Simulation summary

H2 on the fully Si–Cl terminated Si(111) surface, coverage 0.87 × 10¹⁴ cm⁻², molecular state
functional: r2SCAN+rVV10
surface preparation energy (distortion to the adsorption geometry): 0.00 eV
adsorbate strain energy (distortion/interaction analysis): 0.00 eV
interaction term of the adsorption energy, with adsorbate and surface in their deformed geometries: -0.03 eV
non-local van der Waals contribution to the adsorption energy: -0.02 eV
change in zero-point energy upon adsorption: 0.03 eV
highest-frequency harmonic mode of the adsorbate: 4410 1/cm

Sn(NMe2)4 adsorbed on bare rutile TiO2(110), coverage 0.87 per nm², intact
functional: r2SCAN+rVV10
remark: at best metastable, as a reacted form is lower in r2SCAN+rVV10
surface preparation energy (distortion to the adsorption geometry): 0.95 eV
adsorbate strain energy (distortion/interaction analysis): 1.08 eV
interaction term of the adsorption energy, with adsorbate and surface in their deformed geometries: -4.14 eV
non-local van der Waals contribution to the adsorption energy: -1.06 eV

Ru(EtCp)2 adsorbed on GaN(0001), with OH on three in four of the top Ga atoms and H2O on the rest, coverage 0.95 × 10¹⁴ cm⁻², molecular state
functional: r2SCAN+rVV10
remark: the slab has an unscreened polarization field; the surface is metastable, as it has a lower form
surface preparation energy (distortion to the adsorption geometry): 0.07 eV
adsorbate strain energy (distortion/interaction analysis): 0.02 eV
interaction term of the adsorption energy, with adsorbate and surface in their deformed geometries: -0.89 eV
non-local van der Waals contribution to the adsorption energy: -0.61 eV

SiHCl3 on 1L h-BN, free-standing, coverage 0.74 × 10¹⁴ cm⁻², molecular state
functional: r2SCAN+rVV10
surface preparation energy (distortion to the adsorption geometry): 0.00 eV
adsorbate strain energy (distortion/interaction analysis): 0.00 eV
interaction term of the adsorption energy, with adsorbate and surface in their deformed geometries: -0.36 eV
non-local van der Waals contribution to the adsorption energy: -0.24 eV
change in zero-point energy upon adsorption: 0.01 eV
highest-frequency harmonic mode of the adsorbate: 2303 1/cm

SiMe3Cl adsorbed on diamond(111), with one H on each top C atom, coverage 1.14 × 10¹⁴ cm⁻², molecular state
functional: r2SCAN+rVV10
surface preparation energy (distortion to the adsorption geometry): 0.00 eV
adsorbate strain energy (distortion/interaction analysis): 0.00 eV
interaction term of the adsorption energy, with adsorbate and surface in their deformed geometries: -0.33 eV
non-local van der Waals contribution to the adsorption energy: -0.28 eV

MeOH adsorbed on AlN(0001), with OH on three in four of the top Al atoms and H2O on the rest, coverage 1.00 × 10¹⁴ cm⁻², molecular state
functional: r2SCAN+rVV10
remark: the slab has an unscreened polarization field; the surface is metastable, as it has a lower form
surface preparation energy (distortion to the adsorption geometry): 0.57 eV
adsorbate strain energy (distortion/interaction analysis): 0.09 eV
interaction term of the adsorption energy, with adsorbate and surface in their deformed geometries: -1.46 eV
non-local van der Waals contribution to the adsorption energy: -0.15 eV
change in zero-point energy upon adsorption: 0.06 eV
highest-frequency harmonic mode of the adsorbate: 3108 1/cm

ZnEt2 adsorbed on hydroxylated monoclinic ZrO2(001), with 7.5 bridging OH per nm², coverage 0.93 × 10¹⁴ cm⁻², molecular state
functional: r2SCAN+rVV10
surface preparation energy (distortion to the adsorption geometry): 0.12 eV
adsorbate strain energy (distortion/interaction analysis): 0.19 eV
interaction term of the adsorption energy, with adsorbate and surface in their deformed geometries: -1.47 eV
non-local van der Waals contribution to the adsorption energy: -0.51 eV

CoCp2 adsorbed on bare Ni(111), coverage 1.20 × 10¹⁴ cm⁻², molecular state
functional: r2SCAN+rVV10
remark: partly dissociated, with a bond stretched by over 18%
surface preparation energy (distortion to the adsorption geometry): 0.27 eV
adsorbate strain energy (distortion/interaction analysis): 4.20 eV
interaction term of the adsorption energy, with adsorbate and surface in their deformed geometries: -6.69 eV
non-local van der Waals contribution to the adsorption energy: -1.02 eV

HfCp(NMe2)3 adsorbed on aminated monoclinic HfO2(001), with 3.8 bridging NH2 and 3.8 bridging OH per nm², coverage 0.95 × 10¹⁴ cm⁻², molecular state
functional: r2SCAN+rVV10
remark: the surface is metastable, as it has a lower form
surface preparation energy (distortion to the adsorption geometry): 0.01 eV
adsorbate strain energy (distortion/interaction analysis): 0.02 eV
interaction term of the adsorption energy, with adsorbate and surface in their deformed geometries: -1.07 eV
non-local van der Waals contribution to the adsorption energy: -0.76 eV

C2H4 adsorbed on hydroxylated β-Ga2O3(010), with 5.8 terminal OH and 5.8 bridging OH per nm², coverage 0.73 per nm², intact
functional: r2SCAN+rVV10
surface preparation energy (distortion to the adsorption geometry): 0.04 eV
adsorbate strain energy (distortion/interaction analysis): 0.00 eV
interaction term of the adsorption energy, with adsorbate and surface in their deformed geometries: -0.46 eV
non-local van der Waals contribution to the adsorption energy: -0.21 eV
change in zero-point energy upon adsorption: 0.04 eV
highest-frequency harmonic mode of the adsorbate: 3212 1/cm

SiH3(NMe2) adsorbed on hydroxylated tetragonal SrTiO3(001), SrO-ended, with 3.3 OH that bridge two Sr and 3.3 lattice OH per nm², coverage 0.83 × 10¹⁴ cm⁻², molecular state
functional: r2SCAN+rVV10
remark: the real surface's reconstruction is left out; the surface is metastable, as it has a lower form; a bond of the surface opens
surface preparation energy (distortion to the adsorption geometry): 1.17 eV
adsorbate strain energy (distortion/interaction analysis): 3.23 eV
interaction term of the adsorption energy, with adsorbate and surface in their deformed geometries: -6.05 eV
non-local van der Waals contribution to the adsorption energy: -0.48 eV

octafluorocyclobutane adsorbed on hydroxylated bixbyite In2O3(111), with 3.4 bridging OH per nm², coverage 0.56 × 10¹⁴ cm⁻², molecular state
functional: r2SCAN+rVV10
surface preparation energy (distortion to the adsorption geometry): 0.00 eV
adsorbate strain energy (distortion/interaction analysis): 0.02 eV
interaction term of the adsorption energy, with adsorbate and surface in their deformed geometries: -0.57 eV
non-local van der Waals contribution to the adsorption energy: -0.32 eV

acetylacetone (enol) adsorbed on 4H-SiC(000-1), with one H on each top C atom, coverage 1.02 × 10¹⁴ cm⁻², molecular state
functional: r2SCAN+rVV10
surface preparation energy (distortion to the adsorption geometry): 0.00 eV
adsorbate strain energy (distortion/interaction analysis): 0.00 eV
interaction term of the adsorption energy, with adsorbate and surface in their deformed geometries: -0.47 eV
non-local van der Waals contribution to the adsorption energy: -0.36 eV

EtOH adsorbed on bare α-Al2O3(1-102), coverage 0.82 × 10¹⁴ cm⁻², molecular state
functional: r2SCAN+rVV10
surface preparation energy (distortion to the adsorption geometry): 0.39 eV
adsorbate strain energy (distortion/interaction analysis): 0.16 eV
interaction term of the adsorption energy, with adsorbate and surface in their deformed geometries: -2.49 eV
non-local van der Waals contribution to the adsorption energy: -0.30 eV

SiH2I2 adsorbed on Ge(100)-(2×1), with one OH and one H on each dimer, and every OH on the same side of the row, coverage 0.78 per nm², intact
functional: r2SCAN+rVV10
remark: at best metastable, as a reacted form is lower in r2SCAN+rVV10
surface preparation energy (distortion to the adsorption geometry): 0.28 eV
adsorbate strain energy (distortion/interaction analysis): 0.75 eV
interaction term of the adsorption energy, with adsorbate and surface in their deformed geometries: -1.68 eV
non-local van der Waals contribution to the adsorption energy: -0.39 eV
change in zero-point energy upon adsorption: 0.03 eV
highest-frequency harmonic mode of the adsorbate: 2243 1/cm

NF3 on clean GaAs(110), coverage 0.74 × 10¹⁴ cm⁻², molecular state
functional: r2SCAN+rVV10
remark: at best metastable, as a reacted form is lower in r2SCAN+rVV10
surface preparation energy (distortion to the adsorption geometry): 0.01 eV
adsorbate strain energy (distortion/interaction analysis): 0.01 eV
interaction term of the adsorption energy, with adsorbate and surface in their deformed geometries: -0.26 eV
non-local van der Waals contribution to the adsorption energy: -0.16 eV
change in zero-point energy upon adsorption: 0.02 eV
highest-frequency harmonic mode of the adsorbate: 1045 1/cm

MeOH adsorbed on β-Si3N4(0001) with 6.0 Si-H and 6.0 NH per nm², coverage 0.67 per nm², intact
functional: r2SCAN+rVV10
surface preparation energy (distortion to the adsorption geometry): 0.17 eV
adsorbate strain energy (distortion/interaction analysis): 0.00 eV
interaction term of the adsorption energy, with adsorbate and surface in their deformed geometries: -0.67 eV
non-local van der Waals contribution to the adsorption energy: -0.17 eV
change in zero-point energy upon adsorption: 0.05 eV
highest-frequency harmonic mode of the adsorbate: 3540 1/cm

dimethylaluminium isopropoxide adsorbed on bare copper (100), coverage 0.99 × 10¹⁴ cm⁻², molecular state
functional: r2SCAN+rVV10
surface preparation energy (distortion to the adsorption geometry): 0.12 eV
adsorbate strain energy (distortion/interaction analysis): 1.05 eV
interaction term of the adsorption energy, with adsorbate and surface in their deformed geometries: -3.00 eV
non-local van der Waals contribution to the adsorption energy: -0.67 eV

Sn(NMe2)4 adsorbed on bare wurtzite ZnO(10-10), coverage 0.75 × 10¹⁴ cm⁻², molecular state
functional: r2SCAN+rVV10
surface preparation energy (distortion to the adsorption geometry): 0.95 eV
adsorbate strain energy (distortion/interaction analysis): 2.03 eV
interaction term of the adsorption energy, with adsorbate and surface in their deformed geometries: -6.60 eV
non-local van der Waals contribution to the adsorption energy: -0.97 eV

aniline adsorbed on bare tetragonal W2N(001), of the β-Mo2N type, coverage 0.68 × 10¹⁴ cm⁻², molecular state
functional: r2SCAN+rVV10
remark: the surface is metastable, as it has a lower form
surface preparation energy (distortion to the adsorption geometry): 0.57 eV
adsorbate strain energy (distortion/interaction analysis): 2.42 eV
interaction term of the adsorption energy, with adsorbate and surface in their deformed geometries: -6.51 eV
non-local van der Waals contribution to the adsorption energy: -0.75 eV

MoF6 on the unpassivated (111) face of bixbyite-phase Y2O3, coverage 0.52 × 10¹⁴ cm⁻², molecular state
functional: r2SCAN+rVV10
remark: at best metastable, as a reacted form is lower in r2SCAN+rVV10
surface preparation energy (distortion to the adsorption geometry): 1.52 eV
adsorbate strain energy (distortion/interaction analysis): 3.63 eV
interaction term of the adsorption energy, with adsorbate and surface in their deformed geometries: -8.47 eV
non-local van der Waals contribution to the adsorption energy: -0.37 eV